Calculated properties

Formula & Space group & System & Functional & Remark & Result \\
\hline
amorphous HfO2 & - & reaction Hf-O + NH3 → Hf-NH2 + H-O of one molecule with one Hf-O bond, at one 3.55 Å bond picked for a low transition state, with the attacked Hf bonded to 6 O, and the leaving O to 3 Hf at angles of 85°, 95° and 126° to the bond & r²SCAN on r²SCAN+rVV10 geometries & barely checked against measurements; a learned potential made the glass; other bonds change too; probably about 0.2 eV too low, to judge by coupled cluster on molecules; the search is unsure in glasses with a metal; the attacked bond doesn't fully break & E_TS − E(lowest state of the molecule beside the bond) 0.35 eV \\
amorphous oxide with a metal composition of In:Ga:Zn = 2:1:1 & - & Zn atom (bonded to 4 O at 1.92 to 2.00 Å), no defects, quench #1 & HSE06 on r²SCAN geometries & such values missed their lab check; a learned potential made the glass & electric quadrupole interaction constant C_Q(⁶⁷Zn) -14.0 MHz \\
amorphous oxide with a metal composition of In:Ga:Zn = 3:1:2 & - & metal with a share of the trapped electrons at an O vacancy holding one H (charge -1; with two electrons trapped on metals) & HSE06 on r²SCAN geometries & such values missed their lab check, which had only other elements; a learned potential made the glass; most sites may ionize in a larger cell; some sites include a lasting rearrangement of the glass; most sites are probably less stable than at charge +1 & mean magnitude of the ¹¹⁵In quadrupolar coupling constant C_Q over 16 sites where that atom is In 275 MHz; lowest absolute value of C_Q(¹¹⁵In) across 16 sites occupied by indium 88 MHz; maximum magnitude of the ¹¹⁵In quadrupolar coupling constant C_Q over 16 In sites 432 MHz; SD (1σ) of abs(C_Q) for ¹¹⁵In over 16 In sites 100 MHz; 6-site mean of the magnitude of C_Q = eQV_zz/h for In-115 bound to 3 O 339 MHz; 4-site mean of the magnitude of C_Q = eQV_zz/h for In-115 bound to 4 O 277 MHz \\
amorphous oxide with a metal composition of In:Ga:Zn = 1:3:2 & - & O atom (bonded to 1 In and 3 Zn; 3.20 Å from the defect) at an O vacancy holding one H (charge -1; as H on metal; the missing O was bonded to 1 Ga and 3 Zn; nearest metals Ga at 1.6 Å, Zn at 1.6 Å, Ga at 2.0 Å, Ga at 3.2 Å and Ga at 3.3 Å) & HSE06 on r²SCAN geometries & such values missed their lab check; a learned potential made the glass; it may ionize in a larger cell; metals trap two of the electrons, and in HSE06 such forms are almost never as stable as charge +1 & nuclear quadrupole coupling constant C_Q of ¹⁷O -2.01 MHz \\
bare NiSi(010), in the setting Pnma, whose b is the shortest axis versus amorphous SiO2 with 4.1 OH per nm² & - & initial uptake of HfCl4 after the inhibitor butanethiol (100 Pa; a layer with a one-molecule gap in each cell wherever it stays), precursor at 10 Pa & transition-state theory on optB88-vdW//r²SCAN+rVV10 (no better than guessing on published processes) & r2SCAN+rVV10 missed its lab check on sticking probabilities; first steps on ideal surfaces, not a film's selectivity; one patch of a glass that a learned potential made; the limits are for a further step that takes 1 s or no time; the slab has a lower form; this approach missed its lab check on selectivity; uptake on NiSi(010) is rough & lower limit of log10 of the uptake rate on NiSi(010) over that on SiO2 at 150 °C -9.5; lower limit of log10 of the uptake rate on NiSi(010) over that on SiO2 at 250 °C -11.0; lower limit of log10 of the uptake rate on NiSi(010) over that on SiO2 at 350 °C -11.9; log10 of the NiSi(010)/SiO2 uptake rate ratio, upper limit, at 150 °C 0.0; log10 of the NiSi(010)/SiO2 uptake rate ratio, upper limit, at 250 °C 0.0; log10 of the NiSi(010)/SiO2 uptake rate ratio, upper limit, at 350 °C 0.0 \\
gas-phase ion-pair formation e⁻ + InH2(NHtBu) → InH(NHtBu)⁺ + H⁻ + e⁻ & - & - & CCSD(T)//ωB97X-D3(BJ) & not checked against measurements & thermochemical threshold E_th(0 K) 8.56 eV \\
isolated F⁰–Ir⁰ atom pair & - & positive sign corresponds to δ+ on Ir, lowest electronic state obtained & scalar-relativistic r²SCAN & - & μ(R = 0.2 Å) 0.82 D; μ(R = 0.25 Å) 0.37 D; μ(R = 0.3 Å) 1.37 D; μ(R = 0.35 Å) 1.28 D; μ(R = 0.4 Å) 0.97 D; μ(R = 0.45 Å) 0.34 D \\
Mo & Im-3m & freestanding [100]-oriented nanowire, 0.62 nm in diameter,, 6 atoms per period & PBEsol on rescaled r²SCAN geometries & not checked against measurements & energy per atom relative to the bulk crystal at 0 K 2.035 eV per atom; excess energy per unit nominal surface area at 0 K 3.25 J/m2 \\
clean (110) surface of tungsten & - & bis(diethylamino)silane adsorbed on a full inhibitor layer of (dimethylamino)trimethylsilane (bound by SiMe3(NMe2) → SiC5H14N* + ½ H2; 2.0 per nm²), less one molecule per cell,, supercell area of 1.48 nm² & r²SCAN+rVV10 & - & shortest H–W distance between the molecule and the surface (H in the molecule, W in the surface) 1.82 angstrom; shortest Si–W distance between the molecule and the surface (Si in the molecule, W in the surface) 2.49 angstrom; height of the precursor's Si relative to the undisturbed layer's topmost non-H atom -2.7 angstrom; net charge of the adsorbed molecule by Bader charge analysis -0.73 e \\
gaseous SbCl2Br⁺ & - & doublet, cation of: bromodichloroantimony & ωB97X-D3(BJ) & - & zero-point energy E_ZP 0.092 eV \\
gas-phase reaction Al(CH3)3 + Si(NH2)(OSiH3)3 → Al(CH3)2(NH2) + Si(CH3)(OSiH3)3 & - & second reactant: a molecular model of an amino group on oxide; surface modeled: silicon oxynitride & ωB97M-V//ωB97X-D3(BJ) & - & Eckart tunnelling correction κ for the highest-energy TS at 100 °C 1; Eckart tunnelling correction κ for the highest-energy TS at 200 °C 1; Eckart tunnelling correction κ for the highest-energy TS at 300 °C 1; Eckart tunnelling correction κ for the highest-energy TS at 400 °C 1 \\
B20 CoSi(001) / about 10 Å of melt-quenched TaN / B20 CoSi(001) junction & - & ground state among 3 small samples only, first-named layer at the bottom, close-packed rows parallel across the stack & r²SCAN + Landauer transport & this method missed its lab check on sharp joins of pure metals; a learned potential made the glass; sensitive to the cell, as the crystal has few channels & specific resistance 56.1 fΩ m²; R̄ 78.7 %; area-normalized Landauer conductance 0.01403 ×10¹⁵ S/m² \\